Calculated properties

InTa₄Se₄S₄ (F4̄3m) by r2SCAN+SOC (remark: doubtful: it includes the strain energy of another functional's geometry) → energy of formation -1.02 eV per atom